1. Be₂Zn₃SSe₄ (No. 119): PBEsol elastic Debye temperature 340.1 K
2. WCo₄Al₅ intermetallic (No. 123): r2SCAN elastic Debye temperature 555.0 K
3. Mn5Fe (Cm): PBEsol elastic Debye temperature 639.0 K
4. potassium lutetium telluride (KLuTe₂) (No. 194): r2SCAN elastic Debye temperature 189.0 K
5. hafnium iron silicide (Hf₂FeSi) (No. 38): MACE-MPA-0 (machine-learned potential) elastic Debye temperature 316.0 K
6. barium gold oxide (BaAuO₂) (No. 65): GAM elastic Debye temperature 216.7 K
7. rubidium lanthanum selenide (RbLaSe₂) (No. 166), at the lattice parameters of RbLaS₂: PBEsol+D3 elastic Debye temperature 230.2 K
8. barium silver sodium selenide (BaAgNaSe₂) (No. 67): PBEsol elastic Debye temperature 197.2 K
9. CaCu3Si2 (C2/m): SevenNet-0 (machine-learned potential) elastic Debye temperature 320.4 K
10. Li₃MgPt₄Zn₄ intermetallic (No. 8): r2SCAN elastic Debye temperature 281.4 K
11. La8Sb2Te4SeS (C2/m): r2SCAN elastic Debye temperature 232.7 K
12. TaCu₅ intermetallic (No. 189): ADP (force field) (remark: doubtful: it relaxed to a cell whose proportions differ from the given one's by over 8%) elastic Debye temperature 342.3 K
13. Ba₅Bi₂OSe (No. 123): r2SCAN elastic Debye temperature 186.5 K
14. PtPd₂Ga intermetallic (No. 123): PBEsol elastic Debye temperature 298.4 K
15. TaPd intermetallic (No. 123): HSE12s elastic Debye temperature 295.4 K
16. In3AlP2As2 (P3m1): PBEsol elastic Debye temperature 287.4 K